Simulation summary

| formula | space group | method | result |
|---|---|---|---|
| Y1 Zr5 | #38 | r2SCAN | elastic constant (C44) 48.4 GPa; elastic constant (C55) 36.6 GPa; elastic constant (C66) 36.2 GPa |
| Ga5 Rh2 | #15 | r2SCAN | elastic constant (C46) 13.5 GPa |
| MnFe2AlC | C2/m | r2SCAN | elastic constant (C46) 7.0 GPa |
| La3Mg7Ir4 | C2/m | r2SCAN | elastic constant (C11) 110 GPa; elastic constant (C12) 72.6 GPa; elastic constant (C13) 40.4 GPa; elastic constant (C22) 119 GPa; elastic constant (C23) 59.3 GPa; elastic constant (C33) 116 GPa |
| H1 Li1 Nd2 O3 | #71 | r2SCAN | elastic constant (C44) 101 GPa; elastic constant (C55) 79.8 GPa; elastic constant (C66) 81.2 GPa |
| Al3 Mg2 Pd4 | #12 | r2SCAN | elastic constant (C44) 42.6 GPa; elastic constant (C55) 31.7 GPa; elastic constant (C66) 50.2 GPa; elastic constant (C15) 0.6 GPa; elastic constant (C25) 26.1 GPa; elastic constant (C35) 12.2 GPa |
| 6-MnP4 | P-1 | r2SCAN | elastic constant (C45) 1.5 GPa; elastic constant (C46) 8.4 GPa; elastic constant (C56) -0.6 GPa |
| C3 S2 Se1 Y6 | #12 | r2SCAN | elastic constant (C44) 91.2 GPa; elastic constant (C55) 78.8 GPa; elastic constant (C66) 66.7 GPa; elastic constant (C15) 9.2 GPa; elastic constant (C25) -1.2 GPa; elastic constant (C35) -4.4 GPa |
| Cu2 Ga1 S2 Te1 | #9 | r2SCAN | elastic constant (C44) 22.3 GPa; elastic constant (C55) 24.9 GPa; elastic constant (C66) 32.3 GPa; elastic constant (C15) 10.2 GPa; elastic constant (C25) -10.8 GPa; elastic constant (C35) 0.5 GPa |
| Sb1 Sc2 Te1 | #123 | r2SCAN+rVV10 | elastic constant (C11) 125 GPa; elastic constant (C12) 69.6 GPa; elastic constant (C13) 21.6 GPa; elastic constant (C33) 174 GPa; elastic constant (C44) 29.1 GPa; elastic constant (C66) 75.5 GPa |
| B2 Pd2 Pt3 | #12 | r2SCAN | elastic constant (C44) 39.8 GPa; elastic constant (C55) 46.5 GPa; elastic constant (C66) 37.4 GPa; elastic constant (C15) -4.3 GPa; elastic constant (C25) -2.6 GPa; elastic constant (C35) -8.3 GPa |
| eta-Zr<sub>4</sub>Cu<sub>2</sub>O | - | r2SCAN | elastic constant (C11) 233 GPa; elastic constant (C12) 99.6 GPa; elastic constant (C44) 62.6 GPa |